| crystal | symmetry | case | theory | remark | result |
|---|---|---|---|---|---|
| B3 AlSb | - | Ge-for-Al substitution, -1 charge state, Ge relaxes to an interstitial-like position next to the vacated site | r²SCAN | - | distance from Ge to Sb (the 3 nearest Sb among the neighbors of Ge and of its starting site) 2.70 Å; stretching force constant between Ge and Sb (the 3 nearest Sb among the neighbors of Ge and of its starting site) 5.0 eV/Å²; distance from Ge to Al (the 3 nearest Al among the neighbors of Ge and of its starting site) 3.15 Å; stretching force constant between Ge and Al (the 3 nearest Al among the neighbors of Ge and of its starting site) 0.5 eV/Å²; distance from Ge to Sb (the 4th nearest Sb among the neighbors of Ge and of its starting site) 4.11 Å; stretching force constant between Ge and Sb (the 4th nearest Sb among the neighbors of Ge and of its starting site) 0.2 eV/Å² |
| fluorinated monoclinic HfO2(001), with 7.6 bridging F per nm² | - | F atom (bonded to Mo; F-Mo 1.83 Å) of intact adsorbed MoF6, coverage 0.95 per nm² | PBEsol ΔSCF on r2SCAN+rVV10 geometries | not checked against measurements; one of several forms of this termination; the surface is metastable, as it has a lower form; partly dissociated, with a bond stretched by over 18%; at best metastable, as a reacted form is lower; less sure, as electrons probably drifted into a level that the hole pulls down | core-level F 1s binding-energy shift (relative to F bonded to Mo in gaseous MoF6) -2.09 eV |
| gas-phase ion-pair formation e⁻ + Co(CO)(NO)(PMe3) → Co(CO)(PMe3)⁺ + NO⁻ + e⁻ | - | - | PBE0-D3(BJ)//ωB97X-D3(BJ) | not checked against measurements | thermochemical threshold energy at 0 K 7.27 eV |
| rhombohedral LaAlO3 | R-3c | N on O's site next to Si on Al's site, charge +1, C1 symmetry, atom: the defect's N, with 1 Si, 1 Al and 3 La as neighbours | r²SCAN | - | on-site force constant (stiffest axis, with all other atoms held) 21.9 eV/Å²; on-site force constant (middle axis, with all other atoms held) 11.6 eV/Å²; on-site force constant (softest axis, with all other atoms held) 7.99 eV/Å² |
| zinc-blende ZnS | - | Ag-for-Zn substitution next to an interstitial H atom, charge 0, C3v symmetry, local vibrational mode: the highest of 4, mainly a stretch of S-H | RPBE at r2SCAN's lattice | - | harmonic wavenumber (64-site cell, one k-point) 2298 cm-1 |
| amorphous indium gallium zinc oxide with an atomic ratio of In:Ga:Zn = 1:2:1 | - | Ga atom (bonded to 4 O; 2.57 Å from the defect) at an O vacancy holding one H (charge +1; as H on metal; the missing O was bonded to 1 In and 2 Ga; nearest metals Ga at 1.6 Å, Ga at 2.8 Å, In at 2.8 Å, In at 2.9 Å and Zn at 3.2 Å) | HSE06 on r2SCAN geometries | such values missed their lab check; a learned potential made the glass | quadrupole coupling C_Q of ⁷¹Ga 27.1 MHz |
| [Cu(C₃H₄N₂)₂(OH)(H₂O)₂]⁺(aq) | - | square pyramidal, doublet, ligand bound by 2 ring N, protonated at ring N ×2; ligand, in any protonation state: pyrazole | B3LYP-D4/C-PCM with 12 explicit outer waters | - | mean bond length from Cu to the ligand's ring N 2.018 Å; mean bond length from Cu to hydroxide 1.934 Å; mean bond length from Cu to water 2.224 Å; number of hydrogen bonds donated to the outer waters 7; number of hydrogen bonds accepted from the outer waters 3 |
| reaction in which gaseous NbBr₅ and Al(N(CH₃)₂)3 swap ligands to produce gaseous Nb(N(CH₃)₂)Br₄ and Al(N(CH₃)₂)2Br | - | - | ωB97X-D3(BJ) | - | transition-state entropy at 298 K and 1 bar (relative to the separated reactants, singlet path, step 2 of 2) -222.4 J/(mol K); zero-point contribution to the transition-state enthalpy (relative to the separated reactants, singlet path, step 2 of 2) 9.2 kJ/mol |
| Sn-doped polar orthorhombic HfO₂ (Pca2₁) with Sn on 6.25% of cation sites | - | (001)-oriented film at -2% epitaxial strain, biaxial, one Hf₃₀Sn₂O₆₄ special quasirandom structure, uniform switching through the Pbcm phase, oxygen ions passing through the cation planes | GGA-PBEsol | the same calculation in r2SCAN+rVV10 missed its lab check; real films switch at far lower fields | intrinsic coercive field from the path's steepest slope (forward) 21.5 MV/cm; intrinsic coercive field from the path's steepest slope (backward) 21.4 MV/cm |
| gaseous CuCl(PF3) | - | name: chloro(trifluorophosphine)copper | binary-encounter-Bethe (BEB) theory on G0W0 levels//ωB97X-D3(BJ) | not checked against measurements | electron-impact ionization rate coefficient (Maxwellian electrons, kT = 2 eV) 2.4e-16 m³/s; electron-impact ionization rate coefficient (Maxwellian electrons, kT = 3 eV) 1.9e-15 m³/s; electron-impact ionization rate coefficient (Maxwellian electrons, kT = 5 eV) 1.3e-14 m³/s; electron-impact ionization rate coefficient (Maxwellian electrons, kT = 10 eV) 6.9e-14 m³/s |
| Q³ α-cristobalite SiO₂(101) surface (4.9 SiOH nm⁻²) | - | band of the O-H stretch of hydrogen-bonded OH bonded to Si and Ta (one mode per cell) at the reacting site before the step Ta-O-H* + HfCl4 → Ta-O-HfCl3* + HCl (earlier: TaCl5 binds at O-H and loses Cl as HCl, then H2O replaces the grafted group's Cl with OH, releasing HCl (four times)), 1.6 nm² supercell | r2SCAN+rVV10 | - | mean length of the stretching bonds 0.969 Å; Cartesian force constant between the bond's two atoms (along the bond) 45.8 eV/Å²; hydrogen-bond length from H to O 2.04 Å |
| zinc-blende GaAs | F-43m | interstitial C, net spin 1 μB at charge +1 and 2 μB at charge 0, in a metastable form at charge +1 | r²SCAN | the spin is unsure; this method missed its lab check | transition level above valence band (+1/0) 0.06 eV; transition level below conduction band (+1/0) 0.90 eV |
| Ru | P63/mmc | cleavage through a sheet of Ta on Ru sites in the (0001) plane, 15.79 Ta per nm² or 1 per primitive cell of the plane, neutral cell, cut between atomic planes 2.13 Å apart | r²SCAN | may be of another magnetic state | traction (at a rigid opening of 0.25 Å) 29.2 GPa; traction (at a rigid opening of 0.45 Å) 37.7 GPa; traction (at a rigid opening of 0.57 Å) 38.8 GPa; traction (at a rigid opening of 0.65 Å) 38.5 GPa; traction (at a rigid opening of 0.9 Å) 34.1 GPa; traction (at a rigid opening of 1.4 Å) 21.3 GPa |
| Si₂H₆* on Si-terminated tetragonal WSi₂(112) with F* preadsorbed at 14.5 nm⁻² | - | 1.24 nm² surface supercell | rev-vdW-DF2 | the surface itself rearranges; the layer rearranges into a lower form than its reference; the layer has a lower arrangement that the search missed; may include a further rebuilding of the surface | net Bader charge on the adsorbate 0.04 e; work function change on adsorption -0.05 eV; highest harmonic wavenumber of the adsorbate 2173 cm-1 |
| amorphous InZnO_x (In/Zn = 1/3) | - | O atom (bonded to 1 In and 3 Zn; 3.10 Å from the defect) at interstitial H (charge +1; as a hydroxyl; nearest metals Zn at 2.3 Å, Zn at 2.4 Å, Zn at 2.5 Å, Zn at 2.8 Å and In at 3.3 Å) | r²SCAN | such values missed their lab check; a learned potential made the glass; includes a lasting rearrangement of the glass | quadrupole coupling C_Q of ¹⁷O 2.34 MHz; field-gradient asymmetry η 0.30 |
| amorphous Ga₂O₃ | - | O atom (bonded to 3 Ga; 3.12 Å from the defect) (the lower in coupling of 2 such) at an O vacancy (charge +2; the missing O was bonded to 3 Ga; nearest metals Ga at 1.7 Å, Ga at 2.0 Å, Ga at 2.8 Å, Ga at 3.3 Å and Ga at 3.3 Å) | LAK on r2SCAN geometries | such values missed their lab check; a learned potential made the glass; includes a lasting rearrangement of the glass | quadrupole coupling C_Q of ¹⁷O 3.66 MHz |
| polar orthorhombic (Pca21) HfO₂ with Sc on 12.5% of the cation sites and compensating vacancies on 3.12% of the O sites | - | ε = +2% (biaxial), (111) film, Hf₂₈Sc₄O₆₂ SQS supercell, uniform P reversal, spacer and polar layers trading places | r2SCAN+rVV10 | - | mean travel of the anions relative to the cations 0.471 Å; effective charge of an anion over its travel -1.95 e |
| *Al(CH₃)₃ decomposition to *Al(CH₃)₂ + *CH₃ over the Al-terminated (100) facet of RuAl already covered by 22.3 Ru adatoms per nm² | - | 1.07 nm² surface supercell | RPBE//rev-vdW-DF2 | the program warned about an electronic state; an adsorbed state may be short-lived; the surface itself rearranges; the layer rearranges into a lower form than its reference; the layer has a lower arrangement that the search missed; the layer is metastable; no saddle was found on the path | energy of the proposed path's top above the separately adsorbed products 0.63 eV |
| amorphous indium gallium zinc oxide with an atomic ratio of In:Ga:Zn = 2:1:3 | - | O atom (bonded to 2 In and 2 Zn at 1.98 to 2.13 Å), sample 6, generated by quenching, no defect introduced | r2SCAN with semicore states | such values missed their lab check; a learned potential made the glass | quadrupole coupling C_Q of ¹⁷O -2.92 MHz |
| 3C-SiC | F4̄3m, no. 216 | Zn-for-Si substitution, total spin moment of 2 μB in the 0 charge state and 1 μB in the -1 charge state | HISS | such values missed their lab check | emission width at 0 K (electron capture at charge 0) 0.37 eV; emission width at 0 K (hole capture at charge -1) 0.35 eV |
| the aqueous cleavage of the Si-P bond of SiF3-PH2 (a cluster model of phosphorus-doped silicon) by F⁻ | - | 3 further explicit waters, etchant at 1 mol/L, associative path | PBE0-D3(BJ)/SMD//B3LYP-D4 | this method missed its lab check | Gibbs energy of the reactant complex relative to the separated reactants (25 °C) 37.4 kJ/mol; Gibbs energy of the first intermediate relative to the separated reactants (adduct, 25 °C) -21.3 kJ/mol; Gibbs energy of the second transition state relative to the separated reactants (Si-O forms, 25 °C) 1.4 kJ/mol; Gibbs energy of the second intermediate relative to the separated reactants (adduct, 25 °C) -4.9 kJ/mol; Gibbs energy of the third transition state relative to the separated reactants (Si-P breaks and 3 H transfers, 25 °C) 31.1 kJ/mol; Gibbs energy of the product complex relative to the separated reactants (25 °C) -92.3 kJ/mol |
| rutile SnO2 | P42/mnm | Os on Sn's site, net spin 3 μB at charge +1 and 2 μB at charge 0 | HSE | such barriers missed their lab check, and real ones can be far lower | classical capture barrier from the configuration-coordinate curves (electron capture at charge +1) 0.00 eV; Marcus capture barrier (electron capture at charge +1) 0.00 eV; classical capture barrier from the configuration-coordinate curves (hole capture at charge 0) 0.80 eV; Marcus capture barrier (hole capture at charge 0) 0.78 eV |
| pre-reaction complex of Ni(acac)2 with CH₃CH(CH₃)OH in the gas-phase protolysis giving Ni(CH₃CH(CH₃)O)(acac) and Hacac | - | triplet; Hacac: acetylacetone (enol), acac: acetylacetonate | ωB97X-D3(BJ) (ωB97X-V for some structures) | a ground state's spin is unsure | entropy at 298 K and 1 bar relative to the separated reactants -188.0 J/(mol K) |
| Ta2N | P-3m1 | free-standing 0.79 nm diameter [0001] nanowire, 18 atoms per repeat, as Ta12N6 | r²SCAN | magnetic here, unlike the bulk, perhaps spuriously | density of states at the Fermi level 0.328 states/(eV atom) |
| InP (F-43m) with Mn on 3.12% of the In sites (6.1×10²⁰ cm⁻³) | - | periodic array of neutral dopants, at the undoped r2SCAN+rVV10 lattice, site symmetry -43m, no spin-orbit coupling | TASK on r2SCAN geometries | not checked against measurements | calculated band gap of the undoped host 1.835 eV |
| single Zr atom on S-deficient freestanding monolayer 1T-TiS₂, with a closest pair of S atoms removed from the top and bottom surfaces | - | - | HSE06+rVV10 on r2SCAN+rVV10 geometries | not checked against measurements; the empty opening is metastable; a trap on the path costs more to leave | barrier to pass through the sheet from where it lands 0.44 eV |
| cubic AlSc | Pm3̄m, no. 221 | Cd diffusion via vacancies, substituting for Al, as a complex with a vacant Al site | r²SCAN | not checked against measurements; the whole cell distorts, so it may depend on the cell's size; an upper bound; activation energies built on it missed their lab check | migration barrier (in all three dimensions) 2.78 eV; top of the highest hop in which the guest moves (above the lowest guest-vacancy pair) 2.50 eV |
| initially bare Si(100), with buckled dimers (p(2×2)), then modified (added F: 5.1 per nm²) | - | recoil ejection of SiF from the surface, kick along the outward normal to the group SiF as a whole, which has 3 Si-Si bonds to the surface and whose Si lies 1.51 Å below the highest atom, 1.18 nm² cell at 0 K | r²SCAN | this method missed its lab check on differences between elements' cohesive energies | frozen-atom removal energy (to take neutral SiF far away with every atom frozen) 6.16 eV |
| gaseous Ti(NCO)(NMe2)3 | - | name: tris(dimethylamido)(isocyanato)titanium | ωB97M-V//ωB97X-D3(BJ) | - | change in the cation's energy on relaxing from the neutral's geometry -0.82 eV |
| a shorted capacitor of wurtzite Al0.67Sc0.33N (0001) between Ti-ended TiN(111) electrodes | - | 8 cation planes thick, ordered alloy with zigzag chains of the rarer cation, rock-salt TiN strained to fit the film, abrupt single-domain model, with Sc in place of all the outermost cations at its top interface, polarized away from the top interface | TASK on r2SCAN+rVV10 geometries | the same calculation in HSE06 missed its lab check; the electrode is strained by up to 5.6%; carriers spilled into the film in r2SCAN+rVV10, so barriers and fields reflect a pinned band edge, not the interface | electron barrier (interface that the polarization points away from) -0.62 eV; electron barrier (interface that the polarization points toward) 2.18 eV; hole barrier (interface that the polarization points away from) 4.82 eV; hole barrier (interface that the polarization points toward) 2.01 eV |
| wurtzite AlN | - | Mg-for-Al substitution next to a Ti-for-Al substitution, charge +1, spin 1/2, about Cs symmetry, nucleus: Mg with 4 N at 1.98 to 2.21 Å, part of the defect, 2.21 Å from the atom with the most spin | DD-PBE0 on HSE06 geometries | - | quadrupole coupling eQVzz/h of ²⁵Mg 19.6 MHz; net spin on the atom (in its Voronoi cell) 0.027 electrons |
| Me3SiH on bare Al(111) | - | adsorbed as the whole molecule, 0.91 per square nanometre | r2SCAN+rVV10 | some Bader basins are ill defined | net Bader charge on the adsorbate -0.08 e |